## Mo4GaGe (P4/mmm)
MACE-MPA-0 (machine-learned potential) results
atomic volume: 15 Å3/atom

## AlGa2As2Sb (P3m1)
DFT-PBEsol results
formation energy per atom: -0.2 eV per atom

## B₂Co₃Y (P6/mmm, #191), pressurized to 15 GPa
HSEsol results
remark: without LO-TO splitting
maximum zone-center phonon frequency (no LO-TO splitting): 682 cm-1

## AgBeCuSnTe₄ (I4̄, #82)
HISS+SOC results
atomic volume: 28 Å3/atom